Computed values

compound & space group & case & functional & remark & result & experimental value \\
\hline
PbSi$_{3}$Ge$_{4}$ & Cm & - & DFT-PBE & - & atomic volume 24.4 A^3/atom & - \\
NbWS$_{4}$ & P$\bar{6}$m2 & - & rVV10 & - & softest optical mode frequency at q = 0 (negative if unstable) 23.36 cm^-1 & - \\
Ta$_{2}$TiVC$_{4}$ & C2/m & +2.4% [010] uniaxial strain & DFT-PBEsol & - & distance from tantalum to the furthest atom in its first coordination sphere 2.212 angstrom; average transverse strain -0.540 % & - \\
In$_{3}$BAs$_{4}$ & R3m & - & PET-OMAD-S (machine-learned potential) & - & atomic volume 24.5 A^3/atom & - \\
KHF$_{2}$ & I4/mcm & +2.4% (110) biaxial strain, out-of-plane dimension fixed & HSE06@PBE & - & theoretical E$_{g}$^dir 9.519 eV & - \\
In2GaAl3N6 & Cm & +1.5% biaxial strain in the (001) plane, other dimensions held & DFT-PBE & doubtful & hole eff. mass (directional harmonic avg.) 0.537 mₑ & - \\
MgBi$_{2}$SnO$_{6}$ & Cm & external pressure of 2.5 GPa & DFT-PBE & - & distance from bismuth to the furthest atom in its first coordination sphere 2.578 angstrom; dilatation ΔV/V -3.188 % & - \\
Ca$_{3}$Hg$_{2}$ & P4/mbm & - & DFT-PBE & - & lattice constant a 8.546 angstrom; length of lattice vector c 4.231 angstrom; density 5.604 g cm⁻³; average nearest-neighbor distance ⟨d$_{NN}$⟩ 3.251 angstrom; d$_{min}$(Hg–first shell) 3.239 angstrom; distance from mercury to the furthest atom in its first coordination sphere 3.394 angstrom & a = 8.476, c = 4.197 Å (U3Si2 type) \\
B3NPAs & P3m1 & - & PET-MAD-S 1.6 (machine-learned potential) & - & G$_{H}$ 100.4 GPa; polycrystalline Young's modulus (Hill) 255.7 GPa; elastic modulus C$_{11}$ 288.8 GPa; elastic modulus C$_{12}$ 178.3 GPa; elastic modulus C$_{13}$ 66.64 GPa; elastic modulus C$_{33}$ 502.7 GPa & - \\
CuGe$_{2}$N$_{3}$ & Cmc2$_{1}$ & biaxially strained by -1.6% in the (001) plane & DFT-PBE & - & lattice constant a 9.460 angstrom; length of lattice vector b 5.465 angstrom; length of lattice vector c 5.289 angstrom; density 6.092 g cm⁻³; average nearest-neighbor distance ⟨d$_{NN}$⟩ 1.885 angstrom; d$_{min}$(Cu–first shell) 2.022 angstrom & - \\
B$_{6}$AlSb$_{7}$ & Cm & - & PET-OMat-S (machine-learned potential) & - & G$_{H}$ 63.42 GPa; polycrystalline Young's modulus (Hill) 152.5 GPa & - \\
Nb$_{3}$N$_{2}$O$_{3}$ & Cmc2$_{1}$ & - & DFT-PBEsol & - & density 5.720 g cm⁻³; average nearest-neighbor distance ⟨d$_{NN}$⟩ 1.965 angstrom; lattice constant a 3.787 angstrom; length of lattice vector b 10.28 angstrom; length of lattice vector c 10.58 angstrom; ⟨d$_{NN}$⟩ (Nb site, 6-fold coordination) 2.127 angstrom & - \\